DFT results

[rev-vdW-DF2] dissociation of adsorbed IrO into adsorbed Ir and O on Ir(100) (remark: this method puts whole depositions too far uphill): ΔE of reaction with adsorbates at infinite separation = 0.91 eV
[HSE06 on r2SCAN geometries] amorphous gallium zinc oxide with an atomic Ga:Zn ratio of 5:1, O atom (neighbours Ga at 1.84 Å (which has 4 O), Ga at 1.84 Å (4 O), Zn at 2.06 Å (4 O); 2.35 Å from the defect) at an O vacancy (charge +2; the missing O was bonded to 3 Ga and 1 Zn; nearest metals Zn at 2.3 Å, Ga at 2.4 Å, Ga at 2.5 Å, Ga at 2.6 Å and Ga at 3.2 Å) (remark: such values missed their lab check; a learned potential made the glass; includes a lasting rearrangement of the glass): NQCC C_Q for ¹⁷O = 5.53 MHz, electric field gradient asymmetry parameter = 0.17
[r2SCAN-D4//ωB97X-D3(BJ)] gas-phase abstraction Cu(hfac)(vtms) + CH3 → Cu(Si(CH2)(CH3)2(CHCH2))(hfac) + CH4, hfac: hexafluoroacetylacetonate, vtms: vinyltrimethylsilane, SiC5H12 (remark: the same calculation in ωB97M-V missed its lab check on activation energies): doublet TS enthalpy relative to isolated reactants (T = 298 K) = 28.9 kJ mol⁻¹
[r²SCAN] GaN [P63mc, No. 186], cleavage along a (10-10) plane doped with In at Ga sites, hexagonal wurtzite, indium sheet concentration 1.51 atoms per nm² or 1 for every 4 primitive 2D cells, uncharged cell, split between atomic planes spaced 1.84 Å, each surface exposing both Ga and N: cleavage stress σ at an opening of 0.25 Å (unrelaxed) = 31.7 GPa, cleavage stress σ at an opening of 0.45 Å (unrelaxed) = 36.5 GPa, cleavage stress σ at an opening of 0.65 Å (unrelaxed) = 34.2 GPa, cleavage stress σ at an opening of 0.9 Å (unrelaxed) = 27.5 GPa, cleavage stress σ at an opening of 1.4 Å (unrelaxed) = 14.4 GPa, cleavage stress σ at an opening of 2.2 Å (unrelaxed) = 4.35 GPa
[r2SCAN + one-dimensional multiphonon theory with HSE06 coupling] wurtzite AlN, P on the Al site, μ_tot(q = 0) = 0 μB, μ_tot(q = -1) = 1 μB (remark: one charge is never the lowest (negative U); such values missed their lab check badly, and real capture can be far faster): direct NMP electron capture cross section, 300 K, charge state 0 = 8.5e-18 cm²
[r²SCAN] HfC [Fm-3m, No. 225], Cd on the Hf site: partial charge on cadmium from Bader analysis = 0.87 e, Cd magnetic moment = 0 μB, V_rel = 3.8 Å^3, nearest Cd–C separation = 2.43 Å
[RPBE ΔSCF on r2SCAN+rVV10 geometries] clean NiSi(010) slab (Miller indices referred to the Pnma cell with b shortest), surface Si atom (bonded to 4 Ni and Si, and to Cl of the adsorbate; level with the adsorbate-free surface's top heavy atom) beside intact adsorbed GaCl3, θ = 0.89 nm⁻² (remark: its lab check passed, but had no case like this; the thin slab distorts; the surface is metastable, as it has a lower form; partly dissociated, with a bond stretched by over 18%; at best metastable, as a reacted form is lower): Si 2p3/2 binding energy (referenced to the Fermi level, calibrated to one measured line) = 100.00 eV, ΔBE(Si 2p3/2) vs. the substrate peak = 0.33 eV
[r2SCAN+rVV10//rev-vdW-DF2] dissociation of adsorbed SiF2I2 into adsorbed SiF2I and I on Mo/Si-terminated tetragonal MoSi2(110) (remark: not checked against measurements): ΔE of reaction with adsorbates at infinite separation = -1.00 eV
[r2SCAN ΔSCF on r2SCAN+rVV10 geometries] hydroxylated m-HfO2(-111) with terminal and bridging OH coverages of 2.3 and 2.3 nm⁻², Cl atom (in Cl5W; bonded to W, and to Hf of the surface) of reacted WCl6 (split into Cl5W (on Hf and O) and Cl (on Hf)), θ = 0.76 nm⁻² (remark: not checked against measurements; other products may be lower): Cl 2p3/2 core-electron binding energy shift (ΔCEBE) relative to Cl bound to W in an isolated WCl6 molecule = -1.64 eV, Cl 2p3/2 BE shift, initial-state part (reference: Cl bonded to W in gas-phase WCl6) = -0.84 eV, final-state contribution to the Cl 2p3/2 core-level shift relative to Cl bonded to W in gas-phase WCl6 = -0.80 eV
[r²SCAN] wurtzite GaN with Li on 8.33% of the cation sites and Zr on 16.7% of the cation sites, stress-free, one quasi-random Ga36Zr8Li4N48 cell, single domain (remark: the same calculation in r2SCAN+rVV10 missed its lab check): piezoelectric coefficient d33 = 9.4 pm/V, piezoelectric coefficient d31 = -3.4 pm/V, piezoelectric coefficient d15 = -3.7 pm/V, thin-film piezoelectric coefficient d33,f along c, substrate-clamped = 6.60 pm/V
[r²SCAN] amorphous gallium zinc oxide with an atomic Ga:Zn ratio of 1:5, O atom (bonded to 3 Ga; 2.76 Å from the defect) at interstitial H (charge -1; as H on metal; nearest metals Zn at 1.6 Å, Zn at 1.7 Å, Ga at 3.3 Å, Zn at 3.4 Å and Zn at 3.5 Å) (remark: not checked against measurements; a learned potential made the glass; usually not the lowest form at this charge; includes a lasting rearrangement of the glass; without the cell's charged background, about 0.2 eV higher per unit of positive charge; with the core hole its sign may differ): initial-state O 1s core-level binding energy shift relative to the O average in the defect-free film = 0.51 eV, O 1s binding energy shift in the initial-state approximation, relative to the same atom without the defect = 0.22 eV
[PBEsol] VSi2 [P6222], randomly placed Si vacancies, 3.2 per 100 lattice sites, or 5% of the Si sites, begun with parallel moments: Fermi-level DOS per atom = 0.49 states/(eV atom)